LiFeMo2O8 (space group P-1) by r²SCAN+U → modulus of rigidity (G) 26.9 GPa, modulus of elasticity in tension 69.0 GPa, Poisson ratio 0.28, theoretical density 3.97 g/cm³, B 38.6 GPa, A^U 3.0